First-principles data

Task: estimate the r2SCAN+rVV10 result for monoclinic Bi2La4AsN2 [C2/m].
Answer: absorption of a small sphere in water (400 to 700 nm) 7.7 μm²/μm³ and absorption of a small sphere in water (700 to 1350 nm) 7.0 μm²/μm³

Task: estimate the r2SCAN result for tetragonal GaIn5Mg [P4/mmm].
Answer: absorption of a small sphere in water (400 to 700 nm) 4.8 μm²/μm³ and absorption of a small sphere in water (700 to 1350 nm) 1.4 μm²/μm³

Task: estimate the r2SCAN result for monoclinic Sn4In4Mg3 [C2/m].
Answer: absorption of a small sphere in water (400 to 700 nm) 8.0 μm²/μm³ and absorption of a small sphere in water (700 to 1350 nm) 1.7 μm²/μm³

Q: What does r2SCAN give for YScRuPt [F-43m]?
A: The absorption of a small sphere in water (400 to 700 nm) is 21 μm²/μm³ and the absorption of a small sphere in water (700 to 1350 nm) is 5.3 μm²/μm³.

Q: What does r2SCAN give for tetragonal SnAl2Y [P4/mmm]?
A: The absorption of a small sphere in water (400 to 700 nm) is 12 μm²/μm³ and the absorption of a small sphere in water (700 to 1350 nm) is 4.1 μm²/μm³.

Task: estimate the r2SCAN result for orthorhombic Zn8Cu3Zr3 [Immm].
Answer: absorption of a small sphere in water (400 to 700 nm) 19 μm²/μm³ and absorption of a small sphere in water (700 to 1350 nm) 5.2 μm²/μm³

Task: estimate the r2SCAN result for rhombohedral Mo5W2 [R-3m].
Answer: absorption of a small sphere in water (400 to 700 nm) 9.2 μm²/μm³ and absorption of a small sphere in water (700 to 1350 nm) 4.8 μm²/μm³

Q: What does r2SCAN give for Cu2SnS3 [Cmc21]?
A: The absorption of a small sphere in water (400 to 700 nm) is 10 μm²/μm³ and the absorption of a small sphere in water (700 to 1350 nm) is 3.7 μm²/μm³.